{"formula": "SrCa₃Ni₄C₄", "sg": "I4̄2m", "xc": "GGA-PBEsol", "density of states within about 0.4 eV of the Fermi level [states/eV per atom]": 0.447, "highest zone-centre vibration of the computed cell [cm⁻¹]": 833.0, "energy of mixing from CaNiC and SrNiC in the P42/mmc structure [meV/atom]": 4.802}